Simulation summary

crystal; system; functional; remark; result
c-BN:Be (F-43m) with Be_B on 1.56% of B sites, 1.3×10²¹ cm⁻³; periodically repeated neutral dopants, lattice constants fixed at the undoped r2SCAN values; r²SCAN; not checked against measurements; "mean linear lattice strain if the cell were freed 0.114 %; linear lattice strain per dopant density 0.85 Å³; calculated change in the band gap from the dopants' lattice strain alone -0.004 eV"
molybdenum-doped rutile GeO2 (P42/mnm), 2.08% Ge-site substitution, 7.5×10²⁰ cm⁻³; periodically repeated neutral dopants, lattice constants fixed at the undoped r2SCAN values; r²SCAN; not checked against measurements; "mean linear lattice strain if the cell were freed 0.170 %; lattice strain along c if the cell were freed 0.258 %; lattice strain perpendicular to c if the cell were freed 0.126 %; linear lattice strain per dopant density 2.28 Å³; calculated change in the band gap from the dopants' lattice strain alone -0.077 eV"
Bi-substituted diamond (Fd-3m, Bi/(Bi+C) = 0.781%, Bi content 1.4×10²¹ cm⁻³); periodically repeated neutral dopants, lattice constants fixed at the undoped r2SCAN values; r²SCAN; -; "mean linear lattice strain if the cell were freed 0.977 %; linear lattice strain per dopant density 7.05 Å³"
bulk ZnTe (F-43m) in which 3.12% of the tellurium sites are occupied by phosphorus (impurity density 5.6×10²⁰ cm⁻³); r2SCAN+rVV10-optimized lattice of the undoped material, ordered uncharged dopants; r²SCAN; not checked against measurements; "mean linear lattice strain if the cell were freed -0.386 %; linear lattice strain per dopant density -6.94 Å³; calculated change in the band gap from the dopants' lattice strain alone 0.059 eV"
bulk InP (F-43m) in which 3.12% of the indium sites are occupied by yttrium (impurity density 6.1×10²⁰ cm⁻³); r2SCAN+rVV10-optimized lattice of the undoped material, ordered uncharged dopants; r²SCAN; not checked against measurements; "mean linear lattice strain if the cell were freed 0.225 %; linear lattice strain per dopant density 3.66 Å³; calculated change in the band gap from the dopants' lattice strain alone -0.039 eV"
HfS2 (P-3m1) with N on 2.08% of the S sites (6.2×10²⁰ cm⁻³); bulk layered crystal, periodic array of neutral dopants, at the undoped r2SCAN+rVV10 lattice; r²SCAN+rVV10; not checked against measurements; "mean linear lattice strain if the cell were freed -0.409 %; lattice strain along c if the cell were freed -0.953 %; lattice strain perpendicular to c if the cell were freed -0.136 %; linear lattice strain per dopant density -6.58 Å³; calculated change in the band gap from the dopants' lattice strain alone -0.053 eV"
3C-SiC (F-43m) with Pb on 1.56% of the Si sites (7.6×10²⁰ cm⁻³); periodic array of neutral dopants, at the undoped r2SCAN lattice; r²SCAN; not checked against measurements; "mean linear lattice strain if the cell were freed 0.319 %; linear lattice strain per dopant density 4.22 Å³; calculated change in the band gap from the dopants' lattice strain alone 0.006 eV"
c-BN:Sn (F-43m) with Sn_B on 6.25% of B sites, 5.3×10²¹ cm⁻³; periodically repeated neutral dopants, lattice constants fixed at the undoped r2SCAN values; r²SCAN; not checked against measurements; "mean linear lattice strain if the cell were freed 2.996 %; linear lattice strain per dopant density 5.64 Å³; calculated change in the band gap from the dopants' lattice strain alone -0.118 eV"
c-SrTiO3:Hf (Pm-3m) with Hf_Ti on 12.5% of Ti sites, 2.1×10²¹ cm⁻³; periodically repeated neutral dopants, lattice constants fixed at the undoped r2SCAN values; r²SCAN; "not checked against measurements; forms that distort the whole host were lower"; "mean linear lattice strain if the cell were freed 0.668 %; linear lattice strain per dopant density 3.19 Å³; calculated change in the band gap from the dopants' lattice strain alone -0.045 eV"
P63mc 4H-SiC with 2.78% Mn occupancy of the Si sublattice (1.3×10²¹ cm⁻³); periodic array of neutral dopants, site beside 4 C (quasi-cubic), at the undoped r2SCAN lattice, site symmetry 3m; r²SCAN; "not checked against measurements; another form is close in energy, and other methods may prefer it"; "mean linear lattice strain if the cell were freed 0.134 %; lattice strain along c if the cell were freed 0.021 %; lattice strain perpendicular to c if the cell were freed 0.190 %; linear lattice strain per dopant density 1.00 Å³; calculated change in the band gap from the dopants' lattice strain alone 0.009 eV"
MgZnO2:Si (space group Pmc2₁) with Si substituting 6.25% of Zn, [Si_Zn] = 1.3×10²¹ cm⁻³; ordered alloy, periodically repeated neutral dopants, lattice constants fixed at the undoped r2SCAN values; r²SCAN; not checked against measurements; "mean linear lattice strain if the cell were freed 0.243 %; lattice strain along a if the cell were freed 0.331 %; lattice strain along b if the cell were freed 0.008 %; lattice strain along c if the cell were freed 0.389 %; linear lattice strain per dopant density 1.83 Å³; calculated change in the band gap from the dopants' lattice strain alone -0.022 eV"
2H-MoSe2 (P63/mmc) containing 2.0×10²¹ cm⁻³ substitutional S_Se defects (6.25% of Se sites); regular array of neutral impurities in a bulk layered crystal clamped at its undoped r2SCAN+rVV10 lattice; r²SCAN+rVV10; not checked against measurements; "mean linear lattice strain if the cell were freed -0.244 %; lattice strain along c if the cell were freed -0.191 %; lattice strain perpendicular to c if the cell were freed -0.270 %; linear lattice strain per dopant density -1.21 Å³; calculated change in the band gap from the dopants' lattice strain alone -0.005 eV"